Computed values

According to r2SCAN-L, a Bi-on-Cd substitution (BiCd) (next to 2 S and 2 Se) in ordered CdS0.75Se0.25 (P-4m2) (1/16 substitution) (remark: doubtful: it includes the strain energy of another functional's geometry) has a substitutional energy of 2.30 eV.
At the SevenNet-l3i5 (machine-learned potential) level, a Si-on-Ge substitution (SiGe) in ZnAg2GeTe4 (I-4) (1/4 substitution) shows a substitutional energy of -0.08 eV.
According to rVV10, a Se-on-S substitution (SeS) (6-fold site) in ikunolite (Bi4S3) (1/12 substitution) has a substitutional energy of 0.29 eV.
At the PBEsol level, a Se-on-P substitution (SeP) in HfSc2P2 (P4/mbm) (1/16 substitution) shows a substitutional energy of 0.22 eV.
At the r2SCAN level, an O-on-F substitution (OF) (site 2 of 3) in cryolite-type NiNa3F6 (1/24 substitution) shows a substitutional energy of 3.18 eV.
According to PET-OMAD-S (machine-learned potential), a Li-on-Al substitution (LiAl) (site 1 of 3) in Al6Mn (Cmcm) (1/24 substitution) has a substitutional energy of 0.45 eV.
According to TM, an O-on-N substitution (ON) in IrSr3N3 (P6_3/m) (1/12 substitution) (remark: doubtful: it includes the strain energy of another functional's geometry) has a substitutional energy of -2.85 eV.
According to r2SCAN+D3(BJ), a Ru-on-Al substitution (RuAl) in delafossite AlCuO2 (R-3m) (1/7 substitution) has a substitutional energy of 6.52 eV.